{"compound": "interstitial H near the interface of SiO2 on 4H-SiC(11-20)", "system": "2.2 Å into the amorphous SiO2 from interface 1, bonded to 1 O at charge +1, bonded to 1 O at charge -1", "method": "DFT-HSE06", "remark": "one site in one model; one charge is only metastable; includes a wider rearrangement of the stack; the defect moves or rebonds away from this site; the H stays a proton, with its electrons on the stack's own atoms; its depth differs with its charge; this method missed its lab check; includes rebonding", "ε_vert(0 → +1) − E_VBM of 4H-SiC [eV]": 1.08, "reorganisation energy released in charge state +1 after vertical charge transition from 0 [eV]": 2.71, "mass-weighted displacement ΔQ between charge states +1 and 0 [amu^½ Å]": 9.5}
{"compound": "C interstitial near the Al2O3/4H-SiC(0001) interface", "system": "2.8 Å into the amorphous Al2O3 from interface 1, the Si face, (0001), of 4H-SiC against Al2O3, bonded to 1 Al + 2 O at charge +2, bonded to 2 Al + 1 H + 1 O at charge -2", "method": "DFT-HSE06", "remark": "one site in one model; a metastable level; its rebonding leaves an atom further out short of a bond; the defect moves or rebonds away from this site; this method missed its lab check; includes rebonding", "ε_vert(+1 → 0) − E_VBM of 4H-SiC [eV]": 3.32, "reorganisation energy released in charge state 0 after vertical charge transition from +1 [eV]": 2.37, "mass-weighted displacement ΔQ between charge states +1 and 0 [amu^½ Å]": 9.5}